1. AgAl3 (Pm-3m, No. 221): WC density of states within about 0.4 eV of the Fermi level 0.394 states/eV per atom
2. Si2CGe (R3m, No. 160), B dopant on a C site, 1 out of 16: DFT-PBEsol density of states within about 0.4 eV of the Fermi level 0.211 states/eV per atom
3. rhombohedral AgSbTe2, neutral Ag interstitial, cell size N_atoms = 28: DFT-PBEsol density of states within about 0.4 eV of the Fermi level 0.279 states/eV per atom
4. Al6CoIr5 (Cmmm, No. 65): DFT-PBE density of states within about 0.4 eV of the Fermi level 0.250 states/eV per atom, spin polarisation near the Fermi level 26.06 %, largest spin moment on one atom 0.669 μB